DFT results

Within HSE06 on r²SCAN geometries, an O atom (neighbours Ga at 1.89 Å (which has 4 O), Zn at 1.98 Å (4 O), Zn at 2.07 Å (4 O), In at 2.24 Å (5 O); 3.23 Å from the defect) at an O vacancy (charge +2; the missing O was bonded to 1 In, 1 Ga and 1 Zn; nearest metals Zn at 2.0 Å, Ga at 2.3 Å, In at 2.5 Å, Ga at 3.1 Å and Ga at 3.3 Å) in am-InGaZnO4 (remark: such values missed their lab check; a learned potential made the glass) is found to have a quadrupole coupling C_Q of ¹⁷O of -1.94 MHz and a field-gradient asymmetry η of 0.46.